Simulation summary

Task: estimate the MACE-MPA-0 (machine-learned potential) result for Au3 Ir4 Pd3 in Pmmn, orthorhombic (2:2 superlattice).
Answer: Voigt–Reuss–Hill shear modulus 64.36 GPa and VRH Young's modulus 174.2 GPa

Task: estimate the PET-OMat-S (machine-learned potential) result for Ga1 Ir1 Re6 in P4/nmm, tetragonal (2:2 superlattice).
Answer: Voigt–Reuss–Hill shear modulus 92.91 GPa, VRH Young's modulus 250.0 GPa, isotropic Poisson ratio (VRH) 0.346, longitudinal sound velocity v_l (polycrystalline) 4.550 km s⁻¹, isotropic aggregate V_S 2.210 km s⁻¹ and Debye temperature from elastic wave velocities 299.5 K

Task: estimate the PET-OMat-S+D3(BJ) (machine-learned potential) result for Mo1 S1 Te1 in R3m, rhombohedral.
Answer: Voigt–Reuss–Hill shear modulus 35.45 GPa, VRH Young's modulus 91.08 GPa, stiffness matrix element C11 188.8 GPa, stiffness matrix element C12 46.32 GPa, stiffness matrix element C13 27.10 GPa and stiffness matrix element C33 95.83 GPa

Task: estimate the PET-OMAD-S (machine-learned potential) result for Hf2Zr2CN3 in C2/m (2 + 2 superlattice).
Answer: Voigt–Reuss–Hill shear modulus 149.9 GPa, VRH Young's modulus 372.6 GPa, highest Gamma-point phonon wavenumber of the calculated cell 620.6 cm-1, isotropic Poisson ratio (VRH) 0.243, longitudinal sound velocity v_l (polycrystalline) 6.503 km s⁻¹ and isotropic aggregate V_S 3.788 km s⁻¹

Q: What does PBE+D3(BJ) give for S1 Se1 Zr1 in P3m1, trigonal?
A: The Voigt–Reuss–Hill shear modulus is 26.86 GPa, the VRH Young's modulus is 65.21 GPa, the stiffness matrix element C11 is 124.0 GPa, the stiffness matrix element C12 is 25.23 GPa, the stiffness matrix element C13 is 9.38 GPa and the stiffness matrix element C33 is 47.26 GPa.

Q: What does PET-OMAD-S (machine-learned potential) give for ZrSnS3Te in P21 (4 + 4 superlattice)?
A: The Voigt–Reuss–Hill shear modulus is 5.77 GPa, the VRH Young's modulus is 14.53 GPa, the isotropic Poisson ratio (VRH) is 0.259, the longitudinal sound velocity v_l (polycrystalline) is 2.121 km s⁻¹, the isotropic aggregate V_S is 1.209 km s⁻¹ and the Debye temperature from elastic wave velocities is 128.2 K.

Q: What does PET-OMAD-S (machine-learned potential) give for ordered YAlSi0.5Ge0.5 in C2/m, monoclinic (2:2 superlattice)?
A: The Voigt–Reuss–Hill shear modulus is 59.17 GPa and the VRH Young's modulus is 144.3 GPa.

Q: What does PET-OMAD-S (machine-learned potential) give for zinc-blende AlAs?
A: The Voigt–Reuss–Hill shear modulus is 36.54 GPa, the VRH Young's modulus is 92.86 GPa, the stiffness matrix element C11 is 99.77 GPa, the stiffness matrix element C12 is 51.28 GPa and the stiffness matrix element C44 is 48.12 GPa.
Measurements on AlAs (F-43m) find a shear modulus of 42.4 GPa, a Young's modulus of 116 GPa, a C11 of 120.5 GPa (cubic, 298 K), a C12 of 57.5 GPa (zincblende) and a C44 of 57.2 GPa (zinc blende, 300 K).

Task: estimate the PET-MAD-S 1.6 (machine-learned potential) result for ordered In0.25Ga0.25Al0.5As0.75Sb0.25 in P21, monoclinic (2:2 superlattice).
Answer: Voigt–Reuss–Hill shear modulus 32.68 GPa and VRH Young's modulus 82.94 GPa

Q: What does r²SCAN+D3(BJ) give for B2 KCl in Pm-3m, cubic?
A: The Voigt–Reuss–Hill shear modulus is 14.71 GPa, the VRH Young's modulus is 36.89 GPa, the stiffness matrix element C11 is 57.60 GPa, the stiffness matrix element C12 is 8.73 GPa, the stiffness matrix element C44 is 10.34 GPa and the isotropic Poisson ratio (VRH) is 0.254.
As measured, KCl (cubic, Fm-3m) has a Young's modulus of 25 GPa (polycrystal, 293 K). As measured, KCl (sylvite, Fm-3m) has a shear modulus of 9.4 GPa (isotropic polycrystal average) and a Poisson's ratio of 0.27 (isotropic polycrystal average).

Task: estimate the Stillinger-Weber (force field) result for ordered ZnS0.5Te0.25Se0.25 in I-42m, tetragonal.
Answer: Voigt–Reuss–Hill shear modulus 34.77 GPa, VRH Young's modulus 91.33 GPa, stiffness matrix element C11 118.0 GPa, stiffness matrix element C12 63.88 GPa, stiffness matrix element C13 63.69 GPa and stiffness matrix element C33 114.9 GPa

Task: estimate the PET-MAD-S 1.6 (machine-learned potential) result for ordered Mo0.5W0.5O3 in P21/m, monoclinic (2:2 superlattice).
Answer: Voigt–Reuss–Hill shear modulus 76.86 GPa and VRH Young's modulus 188.9 GPa